Simulation summary

Au8In2SnPbSb4 (Cmmm), +1.5% shear strain between [100] and [010]; HSEsol+SOC; electronic DOS in a window of about ±0.4 eV centered on the Fermi energy: 0.374 states/eV per atom
Ba2SrPbTe4 (P2/m); r2SCAN meta-GGA; density ρ: 5.586 g/cc; ⟨dNN⟩: 3.385 angstrom; lattice parameter a: 8.377 angstrom; lattice parameter b: 4.841 angstrom; c: 8.396 angstrom; angle β between the conventional lattice vectors a and c: 109.5 deg
C4H8N2O2Se (P-1), -1% biaxial strain in the (010) plane; PBEsol+D3(BJ) (remark: doubtful: the cell may not be fully relaxed); conduction-band effective mass: 4.28 m₀
SrAl2PtO6 (R-3); MACE-MPA-0 (machine-learned potential); lowest ω_opt(Γ) (< 0 if imaginary): 90.45 cm^-1